DFT results

compound; space group; case; lab value; theory; remark; result
monoclinic BaMnAs2O8; C2/m; -; -; r2SCAN; not the ground state; "lattice constant a 8.115 Å; lattice constant b 5.339 Å; lattice constant c 7.758 Å; density 4.662 g/cm³; mean distance to the nearest neighbour 1.789 Å; β of the conventional cell 94.95 °"
hexagonal RbPbAs; P6_3mc; Au on the Pb site, 1-in-8 replacement; -; PBEsol0; -; calculated gap between filled and empty levels 0.000 eV
orthorhombic Ga4P2AsSb; P222_1; Si on the As site, 1-in-4 replacement; -; PBEsol; -; substitution energy 1.22 eV
monoclinic Ca2Pd6Ga; C2/m; In on the Pd site (11-fold site), 1-in-24 replacement; -; LDA; -; density of states within about 0.4 eV of the Fermi level 0.355 states/eV per atom
tetragonal Ti4IrCo; P4/mmm; -; -; GAM; -; "density of states within about 0.2 eV of the Fermi level 0.640 states/eV per atom; spin polarisation near the Fermi level 4.98 %; largest spin moment on one atom 0.940 μB"
BaPtIn2; P21/m; -; -; SevenNet-l3i5 (machine-learned potential); -; volume 28.1 Å³/atom
Co3NiAl3; R3m; Ru substituting for Co (site 1 of 3), 16.7% Ru; -; PBEsol; doubtful; net spin moment of the cell 6.26 μB
TiSn2S6; -; sheet; -; HSE06; -; "calculated widest gap near the Fermi level 1.442 eV; calculated gap between filled and empty levels 1.442 eV"
orthorhombic MgLa2(001) surface; Cmcm; 14.3 Å thick layer; -; r²SCAN+SOC; doubtful: the cells may differ in a second way, such as a distortion that only some of them made, so their differences needn't come from the stated change; work function 3.09 eV
SrNiF4; -; (010) film, about 7 Å thick (on the ordered crystal's own axes); -; PBEsol; not the ground state; "lattice constant a 3.980 Å; lattice constant b 5.569 Å; mean distance to the nearest neighbour 2.048 Å; height between the outermost atoms 5.715 Å"
MgAgCl3; P21/m; (001) surface, 17.7 Å film; -; r2SCAN; -; calculated band gap 3.00 eV
cubic Sc8Mg3ZnGa4; Pm-3m; -; -; PBEsol; -; formation energy -0.41 eV/atom
cubic NaIn2GaF6; Fm-3m; Pb on the Ga site, 1-in-4 replacement; -; HSE06; -; substitution energy 3.23 eV
orthorhombic GaAl2B2N5(010) surface; Imm2; 21.4 Å thick layer; -; PBEsol; -; surface energy 2.92 J/m2
rock-salt NaCl; -; -; band gap 8.8 eV (cubic); r2SCAN; -; calculated smallest direct gap 6.042 eV
monoclinic Se8Te3O; C2; -; -; r²SCAN+rVV10; doubtful: it relaxed to a cell whose proportions differ from the given one's by over 8%; "median energy of the optical transitions 3.045 eV; energy of mixing from Se2Te and Se2O in the C2 structure 46.70 meV/atom"
monoclinic TaTe3; P2_1/m; sheet, 1 monolayer; -; PET-MAD-S 1.6+D3(BJ) (machine-learned potential); -; cleavage energy 0.41 J/m2
rhombohedral Y3Fe8Ni; R-3m; neutral Fe monovacancy (6-fold site), 36-site supercell; -; r²SCAN+rVV10; -; "density of states within about 0.4 eV of the Fermi level 0.698 states/eV per atom; spin polarisation near the Fermi level -48.18 %; net spin moment of the cell 53.04 μB; largest spin moment on one atom 2.801 μB"
orthorhombic La3Co(001) surface; Pnma; 6.5 Å thick layer; -; PBEsol; -; surface energy 0.95 J/m2
orthorhombic Zr2Ag2In3Sn; Fmmm; -; -; r2SCAN; -; volume 20.8 Å³/atom
monoclinic In3Ga5N8; Pm; neutral Ga monovacancy (site 4 of 5), vs. pure elements, 32 atoms/cell; -; r²SCAN+D3(BJ); -; formation energy 7.49 eV
MgRuIn2; Cmcm; -; -; LDA; -; density of states within about 0.4 eV of the Fermi level 0.452 states/eV per atom
orthorhombic GeSSe; Pmm2; sheet, 3L; -; rVV10; -; cleavage energy 0.37 J/m2
InSiS3; -; sheet; -; r2SCAN; -; hole mass (harmonic mean over directions) 3.167 m_e